| compound | case | theory | remark | result |
|---|---|---|---|---|
| CH<sub>2</sub>CHCHCH/C54-TiSi<sub>2</sub>(111) (Si-terminated) | - | RPBE//rev-vdW-DF2 | the same calculation in rev-vdW-DF2 missed its lab check; the surface itself rearranges | formation energy (against CH4(g) and H2(g)) 5.29 eV |
| Ta(CH<sub>3</sub>NCH<sub>2</sub>) adsorbate on Al<sub>3</sub>Ta(110), Al-terminated | - | rev-vdW-DF2 | this method missed its lab check | formation energy (against Ta(s), CH4(g), NH3(g) and H2(g)) 2.63 eV |
| CH<sub>3</sub>C(CH)(CH<sub>3</sub>)NH<sub>2</sub> on Rh(111) | - | rev-vdW-DF2 | this method missed its lab check | formation energy (against CH4(g), NH3(g) and H2(g)) 1.92 eV |
| BHBr on Mo(321) | - | r2SCAN+rVV10//rev-vdW-DF2 | the same calculation in rev-vdW-DF2 missed its lab check; some starts fell apart, so it may be short-lived | formation energy (against BH3(g), HBr(g) and H2(g)) -3.14 eV |
| interstitial H near the interface of Si4O5N2 on Si(001) | 4.3 Å into the amorphous Si4O5N2 from interface 1, bonded to 1 N at charge +1, bonded to 1 Si at charge -1, Fermi level at the VBM of Si, against H2 molecules | r2SCAN | one site in one model; not checked against measurements | formation energy (charge +1) 0.97 eV; formation energy (charge 0) 2.28 eV; formation energy (charge -1) 1.64 eV |
| CHC adsorbed on Ru(0001) precovered with 11.8 F per nm² | 1.02 nm² cell | r2SCAN+rVV10//rev-vdW-DF2 | the same calculation in rev-vdW-DF2 missed its lab check on clean surfaces | formation energy (against CH4(g) and H2(g)) 4.07 eV; change in adsorption energy from the clean surface (positive if weaker) 2.08 eV |
| extra H atom at an interstitial site near the amorphous SiO<sub>2</sub>/amorphous InGaZnO<sub>4</sub> interface | z = 0.9 Å into a-InGaZnO<sub>4</sub> (z = 0 at interface 1), nearest bonded atoms 1 O at q = +1 and 2 Ga at q = -1, ε<sub>F</sub> = ε<sub>VBM</sub> of a-InGaZnO<sub>4</sub>, μ set by molecular H<sub>2</sub> | HSE06 | one site in one model; not checked against measurements | formation energy (charge +1) -3.37 eV; formation energy (charge 0) 2.50 eV; formation energy (charge -1) 4.18 eV |
| fluorine interstitial (F_i) in a-In-Ga-Zn-O with In:Ga:Zn = 1:3:2 | site mean, E<sub>F</sub> set to the CBM, μ = ½E(F<sub>2</sub>) | DD-PBE0 | a learned potential made the glass; not checked against measurements | formation energy (charge -1) -3.95 eV |